| Compound | Symmetry | Theory | Real part of the dielectric function at 633 nm | Imaginary part of the dielectric function at 633 nm |
|---|---|---|---|---|
| Mg2Ni6N | Fm-3m | r²SCAN | -2.2 | 12 |
| ScMn2Al4 | I4/mmm | r²SCAN | 3.0 | 17 |